Computed values

| formula | space group | case | functional | remark | result |
|---|---|---|---|---|---|
| alpha-quartz silicon dioxide | P3<sub>2</sub>21, no. 154 | H–N complex (H<sub>i</sub>–N<sub>O</sub>), charge -1, spin 1/2, about C1 symmetry, nucleus: O with 2 Si at 1.60 to 1.68 Å, 2.73 Å from the atom with the most spin | PBEsol on HSE06 geometries | this charge is never the stable one | isotropic hyperfine interaction with the oxygen-17 nucleus -117 MHz; A<sub>dip</sub>(¹⁷O) (A∥ = A<sub>iso</sub> + 2A_dip) -10.7 MHz; ¹⁷O C<sub>Q</sub> -4.70 MHz; atomic spin population (Voronoi partitioning) 0.087 electrons |
| monoclinic HfO2 | P21/c | F on O's site next to interstitial N, charge +1, spin 1/2, on the O site with 3 Hf at a mean 2.08 Å, about C1 symmetry, nucleus: O with 1 N at 1.39 Å and 3 Hf at 2.16 to 2.31 Å, 1.39 Å from the atom with the most spin | DFT-HSE06 | this charge is never the stable one | isotropic hyperfine interaction with the oxygen-17 nucleus -19.7 MHz; A<sub>dip</sub>(¹⁷O) (A∥ = A<sub>iso</sub> + 2A_dip) -33.5 MHz; ¹⁷O C<sub>Q</sub> -9.74 MHz; EFG asymmetry parameter η 0.24; atomic spin population (Voronoi partitioning) 0.174 electrons; atomic s spin population ρ<sub>s</sub> (PAW sphere) 0.003 electrons |